Calculated properties

1. Ca3Si4 (space group Immm), (010) facet: r²SCAN E_vac − E_F 1.8 eV
2. GaN: the GaN(10−10) surface with 2 Cl and 1 H added, structure e16964: PBEsol E − E_initial -0.54 eV